Task: estimate the DFT (LDA) result for RuPtGaAl (F-43m).
Answer: V/N 13.4 Å3/atom

Q: What does DFT (LDA) give for Ge2SSe3 (Cm)?
A: The reciprocal of the direction-averaged inverse hole effective mass is 1.577 m₀.

Q: What does DFT-PBEsol give for SbAsN6 (R3) (remark: doubtful)?
A: The average ε∞ is 10.58 and the polarization-averaged long-wavelength refractive index is 3.253.

Q: What does DFT-r2SCAN give for LuNaSSe (R-3m)?
A: The average electron effective mass is 0.79 m₀.

Task: estimate the TASK result for CsNa2CuO2 (I4/mmm) (remark: doubtful).
Answer: reciprocal of the direction-averaged inverse hole effective mass 3.587 m₀

Q: What does DFT-PBEsol give for Sc2S2Te (Immm) (under biaxial strain of +3% in the (100) plane)?
A: The strain energy is 14.82 meV per atom and the mean in-plane stress σ∥ (positive = tensile) is 3.353 GPa.

Task: estimate the DFT (LDA) result for Cu3Sn4 (C2/m) (remark: doubtful: it includes the strain energy of another functional's geometry).
Answer: E_form -0.03 eV atom⁻¹

Task: estimate the r2SCAN+D3(BJ) result for TaNbPt2S6Se2 (Cm) (under biaxial strain of -3% in the (001) plane).
Answer: minimum optical phonon frequency ω_min at the Γ point (imaginary modes negative) 66.28 cm^-1